According to r²SCAN, Ir2 Tc1 W1 [Cmcm] has a field gradient Vzz (W) of -10.0 ×10²¹ V/m², a field gradient's asymmetry (W) of 0.26, a field gradient Vzz (Tc) of -5.42 ×10²¹ V/m², a field gradient's asymmetry (Tc) of 0.47, a quadrupole coupling size (Tc) of 16.9 MHz and a highest NQR line (Tc) of 2.77 MHz.
According to r²SCAN, YPd3Au3 [R-3] has a field gradient Vzz (Y) of 1.45 ×10²¹ V/m², a field gradient's asymmetry (Y) of 0.00, a field gradient Vzz (Pd) of 4.30 ×10²¹ V/m², a field gradient's asymmetry (Pd) of 0.91, a quadrupole coupling size (Pd) of 68.7 MHz and a highest NQR line (Pd) of 18.4 MHz.
According to r2SCAN+rVV10, As3 K3 Sn1 [Cm] has a field gradient Vzz (Sn) of -18.6 ×10²¹ V/m² and a field gradient's asymmetry (Sn) of 0.41.
At the r2SCAN+rVV10 level, Ag1 Cl2 [C2/m] shows a field gradient Vzz (Ag) of -5.25 ×10²¹ V/m², a field gradient's asymmetry (Ag) of 0.23, a field gradient Vzz (Cl) of -14.0 ×10²¹ V/m², a field gradient's asymmetry (Cl) of 0.04, a quadrupole coupling size (Cl) of 27.7 MHz and a highest NQR line (Cl) of 13.8 MHz.
At the r²SCAN level, K₃Zr(SO₄)F₅·H₂O [P2₁/c] shows a field gradient Vzz (Zr) of -7.00 ×10²¹ V/m², a field gradient's asymmetry (Zr) of 0.96, a quadrupole coupling size (Zr) of 29.8 MHz, a highest NQR line (Zr) of 7.93 MHz, a field gradient Vzz (S) of 2.79 ×10²¹ V/m² and a field gradient's asymmetry (S) of 0.85.
According to r²SCAN, Hf2 Zn3 Zr3 [Immm] has a field gradient Vzz (Hf) of -7.20 ×10²¹ V/m², a field gradient's asymmetry (Hf) of 0.69, a quadrupole coupling size (Hf) of 587 MHz and a highest NQR line (Hf) of 119 MHz.
According to r2SCAN+U, Cd1 Cr4 Mg1 O8 [F-43m] has a field gradient Vzz (Cr) of -1.74 ×10²¹ V/m², a field gradient's asymmetry (Cr) of 0.18, a quadrupole coupling size (Cr) of 6.33 MHz and a highest NQR line (Cr) of 3.18 MHz.
According to r²SCAN, Na1 Nb13 O33 [C2/m] has a field gradient Vzz (Na) of 1.63 ×10²¹ V/m², a field gradient's asymmetry (Na) of 0.36, a quadrupole coupling size (Na) of 4.09 MHz and a highest NQR line (Na) of 2.09 MHz.